First-principles data

Compound & Symmetry & System & Method & Result \\
\hline
Ti$_{3}$AgNiRh & Amm2, No. 38 & - & vdW-DF & near-Fermi-level density of states (DOS, window half-width ≈ 0.2 eV) 1.362 states/eV per atom \\
nickel indium sulfide & I$\bar{4}$, No. 82 & - & vdW-DF2 & near-Fermi-level density of states (DOS, window half-width ≈ 0.2 eV) 0.590 states/eV per atom; spin polarization near E$_{F}$ -83.79 %; max. atomic spin moment m$_{s}$ 1.158 μ_B \\
LaIr2GeSi & I4mm & - & rMS-RPBEl & near-Fermi-level density of states (DOS, window half-width ≈ 0.2 eV) 0.353 states/eV per atom \\
Al$_{2}$Li$_{3}$PdZr$_{2}$ & P3m1, No. 156 & in the Zr$_{2}$PdCu$_{3}$Al$_{2}$ lattice & HSEsol & near-Fermi-level density of states (DOS, window half-width ≈ 0.2 eV) 0.480 states/eV per atom \\
FeSrBa$_{2}$O$_{6}$ & Fm$\bar{3}$m, No. 225 & - & revTPSS & near-Fermi-level density of states (DOS, window half-width ≈ 0.2 eV) 0.445 states/eV per atom; spin polarization near E$_{F}$ -99.67 %; max. atomic spin moment m$_{s}$ 2.330 μ_B \\
Bi$_{5}$InSr$_{2}$ & I4/mmm, No. 139 & initial structure: I4/mmm & rVV10 & near-Fermi-level density of states (DOS, window half-width ≈ 0.2 eV) 0.588 states/eV per atom \\
Ge$_{3}$Pb$_{2}$C$_{3}$ & P$\bar{6}$m2, No. 187 & - & r2SCAN+rVV10 & near-Fermi-level density of states (DOS, window half-width ≈ 0.2 eV) 0.411 states/eV per atom \\
TaRuNiSi3 & R3m & - & LAK & near-Fermi-level density of states (DOS, window half-width ≈ 0.2 eV) 0.343 states/eV per atom \\